With PBE+U, we obtain for substitutional N on the O site (NO) (1-fold site) in tetragonal lead titanium oxide (P4mm) (N doping level: 16.7%) (remark: doubtful: the moment doesn't fit the electron count, so bands are partly filled on this k-mesh) a total spin magnetic moment of the cell of 0.691 μB and a maximum atom-resolved spin moment of 0.488 μB.